cubic ZnSiO3 (zinc metasilicate) (Pm-3m, no. 221) | HSE06 | calculated E_gap 1.51 eV
beta-gallium(II) sulfide, under +3.38% shear between [1-100] and [11-20] | LDA | energy difference ΔE with respect to the unstrained lattice 3.185 meV/atom | shear component of the stress tensor 1.445 GPa